Computed values

At the HSE06 level, an O vacancy near the interface of SiO2 on the polar faces of GaN (0.7 Å into the amorphous SiO2 from interface 1, the Ga face, (0001), of GaN against SiO2, at a site bonded to 2 Ga + 1 Si) (remark: one site in one model; a metastable level; this method missed its lab check) shows an E_t − E_v (+2/+1), GaN of 2.02 eV, an energy from the +2/+1 defect transition level up to the GaN CBM of 1.19 eV, a thermodynamic transition level ε(+2/+1) relative to the valence band maximum of amorphous SiO₂ of 3.06 eV, a (+2/+1) charge transition level below the CBM of amorphous SiO₂ of 4.41 eV, an E_t − E_v (+1/0), GaN of 1.50 eV and an energy from the +1/0 defect transition level up to the GaN CBM of 1.71 eV. According to TASK, an N dangling bond (backed by three Ga) with S in place of the N near the interface of Al2SiO5 on GaN(0001) (1.2 Å into the GaN from interface 2, the N face, (000-1), of GaN against Al2SiO5) (remark: one site in one model; the same calculation in HSE06 missed its lab check) has an E_t − E_v (+1/0), GaN of 0.47 eV. According to TASK, a near-interface V_N in a pseudomorphic Al₀.₂₅Ga₀.₇₅N/GaN(0001) heterostructure (4.1 Å into the Al0.25Ga0.75N from interface 2, the N face, (000-1), of GaN against Al0.25Ga0.75N, at a site bonded to 1 Al + 3 Ga) (remark: one site in one model; the same calculation in HSE06 missed its lab check) has an E_t − E_v (+1/0), GaN of 2.69 eV and an E_t − E_v (0/-1), GaN of 2.86 eV. According to TASK, an N vacancy with added O near the interface of Al2O3 on GaN(0001) (1.5 Å into the GaN from interface 1, the Ga face, (0001), of GaN against Al2O3) (remark: one site in one model; one charge is only metastable; the same calculation in HSE06 missed its lab check) has an E_t − E_v (+1/0), GaN of 3.60 eV. At the HSE06 level, a near-interface N dangling bond with mixed back bonds (two Si, one Ga) for Si₃N₄ on polar-oriented GaN (1.4 Å into the amorphous Si3N4 from interface 1, the Ga face, (0001), of GaN against Si3N4) (remark: one site in one model; the glass itself may hold the carrier; this method missed its lab check) shows an E_t − E_v (0/-1), GaN of 0.60 eV, an energy from the 0/-1 defect transition level up to the GaN CBM of 2.61 eV, a thermodynamic transition level ε(0/-1) relative to the valence band maximum of amorphous Si₃N₄ of 0.11 eV and a (0/-1) charge transition level below the CBM of amorphous Si₃N₄ of 4.33 eV. According to HSE06, V_Ga close to the coherent Al₀.₅Ga₀.₅N/GaN(0001) heterointerface, Al₀.₅Ga₀.₅N strained to GaN (6.0 Å into the Al0.5Ga0.5N from interface 2, the N face, (000-1), of GaN against Al0.5Ga0.5N, at a site bonded to 4 N) (remark: one site in one model; a metastable level; a broken-symmetry spin state; this method missed its lab check) has an E_t − E_v (+1/0), GaN of 0.47 eV, an energy from the +1/0 defect transition level up to the GaN CBM of 2.74 eV, an E_t − E_v (+1/0), Al₀.₅Ga₀.₅N of 0.94 eV and an energy from the +1/0 defect transition level up to the Al₀.₅Ga₀.₅N CBM of 3.21 eV. At the HISS level, an N dangling bond (backed by three Ga) near the interface of HfO₂ on GaN(0001) (1.3 Å into the GaN from interface 2, the N face, (000-1), of GaN against HfO2) (remark: one site in one model; the defect moves or rebonds away from this site; the same calculation in HSE06 failed its lab check on Si and SiC) shows an E_t − E_v (+1/-1), GaN of 1.82 eV.